* La3YS4 in C2/m: r2SCAN meta-GGA bulk elastic modulus 87 GPa
* Y2Te4O11 in C2/c: r2SCAN meta-GGA me* at 10° from c 1.5 m0, me* along b 2.5 m0, CB effective mass me* at 10° from the a* direction 4.0 m0